DFT results

1. WMo₃N₄ in P3̄m1, vanadium-on-W substitution, site fraction 1/4: r²SCAN length of lattice vector a 2.843 Å, lattice parameter c 11.40 Å, doped-site bond distance d_avg, averaged over the 6 nearest neighbours 2.178 Å, relative change in volume per atom -0.853 %
2. Cs₂PdI₂F₄ in C2/m: PBE calculated electronic band gap 0.69 eV
3. Sb₆SSe₄Te₄, sheet: r2SCAN+D3(BJ)-ATM (remark: doubtful) ionization energy 5.39 eV
4. In2O3 in Pbcn, (010) surface, 11.0 Å film: r²SCAN calculated smallest direct gap 0.750 eV [lab value: In2O3 (Ia-3): optical gap = 3.75 eV (direct, undoped)]
5. ScLaBiAlO₆ in R3: LDA volume 11.7 Å^3/atom
6. Sr₂ZrTiO₆ in I4/m, Ni-on-Ti substitution (Ni(Ti)), site fraction 1/4: PBE substitutional energy 7.92 eV
7. Bi2In2As3Br3, neutral As-on-In antisite (next to 1 As and 5 Br) in a sheet, 20-atom cell: HSE06@PBE (remark: doubtful) ionization energy 5.69 eV
8. Zr₃WRu₂Si₃ in Amm2: PBEsol density of states within about 0.4 eV of the Fermi energy 0.391 states/eV per atom